Calculations on a sheet of Ga4In4SeS3Te4 with PET-MAD-S 1.6 (machine-learned potential) (remark: doubtful: the cell and its end members may not have kept one structure) yield a ΔE_mix vs. isostructural 2D InGaSeTe and 2D InGaSTe of -0.210 meV per atom.

With DFT (LDA), we obtain for a sheet of Ga2In2SeSTe2 (remark: doubtful: it includes the strain energy of another functional's geometry) a ΔE_mix vs. isostructural 2D InGaSeTe and 2D InGaSTe of -0.804 meV per atom.